Calculated properties

Q: What does TM give for Zr replacing Hf in Ga2CuIr2FeHf2 (space group P-4m2) (25% Zr-doped)?
A: The density of states N(E) averaged over approximately EF ± 0.4 eV is 0.443 states/eV per atom and the spin polarisation near the Fermi level is 30.73 %.

Q: What does r²SCAN give for a neutral As-on-Sb antisite defect (4-fold site) in Cu4Sr2AsSb3 (space group P-4m2) (30-atom host supercell)?
A: The density of states N(E) averaged over approximately EF ± 0.4 eV is 0.311 states/eV per atom.

Q: What does HSE06 give for a neutral F vacancy (site 2 of 2) in Nb2F5 (space group Im-3m) (42-atom cell) (remark: doubtful: the average over energy may be far from the value at the Fermi level itself, and can even change the other way)?
A: The density of states N(E) averaged over approximately EF ± 0.4 eV is 0.098 states/eV per atom.

Q: What does r²SCAN give for a neutral Al-site vacancy (site 3 of 4) in Al8Cu4Zr (space group Immm) (26-atom host supercell)?
A: The density of states N(E) averaged over approximately EF ± 0.4 eV is 0.267 states/eV per atom.

Task: estimate the r²SCAN+SOC result for Sn replacing Bi in BiTi2 (space group I4/mmm) (sublattice concentration 1/10).
Answer: density of states N(E) averaged over approximately EF ± 0.4 eV 1.138 states/eV per atom

Q: What does LDA give for Si replacing B (next to 4 N) in B5N4As (space group Imm2) (sublattice concentration 1/25)?
A: The density of states N(E) averaged over approximately EF ± 0.4 eV is 0.047 states/eV per atom.

Task: estimate the PBEsol result for the neutral B interstitial in BiCr4Se8 (space group R-3m) (26-atom host supercell).
Answer: density of states N(E) averaged over approximately EF ± 0.4 eV 0.423 states/eV per atom, spin polarisation near the Fermi level 38.59 %, net spin magnetisation per cell 21.05 μB and highest spin magnetic moment among all atomic sites 3.077 μB

Q: What does r²SCAN+D3(BJ)-ATM give for AgAu12Pt3 (space group P4/mmm)?
A: The density of states N(E) averaged over approximately EF ± 0.4 eV is 0.325 states/eV per atom.

Q: What does r²SCAN+SOC give for a neutral Sc-on-Pt antisite defect (next to 1 Al, 5 Ga and 3 Sc) in AlGa3Pt2Sc2 (space group Cm) (32-atom host supercell)?
A: The density of states N(E) averaged over approximately EF ± 0.4 eV is 0.408 states/eV per atom.

Q: What does OFR2 give for Sc3MgO (space group Pm-3m)?
A: The density of states N(E) averaged over approximately EF ± 0.4 eV is 0.667 states/eV per atom.

Task: estimate the r²SCAN result for Y10Ga3Sb3 (space group P-62m).
Answer: density of states N(E) averaged over approximately EF ± 0.4 eV 0.641 states/eV per atom

Q: What does optB88-vdW give for Zr3S3Se2Te (space group P3m1)?
A: The density of states N(E) averaged over approximately EF ± 0.4 eV is 0.237 states/eV per atom.

Task: estimate the r²SCAN result for a neutral Sc-on-Cu antisite defect in Al3Cu2NiZrSc2 (space group Amm2) (36-atom host supercell).
Answer: density of states N(E) averaged over approximately EF ± 0.4 eV 0.648 states/eV per atom

Q: What does r²SCAN give for ZrCu2As2 (space group P-3m1)?
A: The density of states N(E) averaged over approximately EF ± 0.4 eV is 0.182 states/eV per atom.

Task: estimate the r²SCAN+D3(BJ)-ATM result for InHf3N (space group Cmcm).
Answer: density of states N(E) averaged over approximately EF ± 0.4 eV 0.462 states/eV per atom

Q: What does r²SCAN+rVV10 give for Fe8NbMg3 (space group Cm)?
A: The density of states N(E) averaged over approximately EF ± 0.4 eV is 0.705 states/eV per atom, the spin polarisation near the Fermi level is -37.04 % and the highest spin magnetic moment among all atomic sites is 2.635 μB.

Task: estimate the PBEsol result for the neutral O interstitial in Ag2Pd9Mo (space group P4/mmm) (24-atom host supercell).
Answer: density of states N(E) averaged over approximately EF ± 0.4 eV 0.811 states/eV per atom

Q: What does PBEsol give for CuRh3Ti2 (space group P-3m1)?
A: The density of states N(E) averaged over approximately EF ± 0.4 eV is 0.431 states/eV per atom.

Task: estimate the r²SCAN+SOC result for Be replacing Ge in Hf5Ge3 (space group P6_3/mcm) (sublattice concentration 1/12).
Answer: density of states N(E) averaged over approximately EF ± 0.4 eV 0.468 states/eV per atom

Task: estimate the LDA result for Ti7VC2N6 (space group P1).
Answer: density of states N(E) averaged over approximately EF ± 0.4 eV 0.408 states/eV per atom

Q: What does r²SCAN give for Au replacing Pt (site 1 of 3) in Pt4Yb3 (space group R-3) (sublattice concentration 1/16) (remark: doubtful)?
A: The density of states N(E) averaged over approximately EF ± 0.4 eV is 6.556 states/eV per atom.

Q: What does r²SCAN give for In5NAs3Sb (space group Cm)?
A: The density of states N(E) averaged over approximately EF ± 0.4 eV is 0.084 states/eV per atom.

Task: estimate the HSE06 result for a neutral Ga vacancy (site 3 of 3) in Sr2PtZn3Ga4 (space group P-4m2) (30-atom cell).
Answer: density of states N(E) averaged over approximately EF ± 0.4 eV 0.358 states/eV per atom

Q: What does PBEsol give for a neutral Ta-site vacancy (site 1 of 3) in Ta5CN4 (space group P-6m2) (40-atom host supercell)?
A: The density of states N(E) averaged over approximately EF ± 0.4 eV is 0.268 states/eV per atom.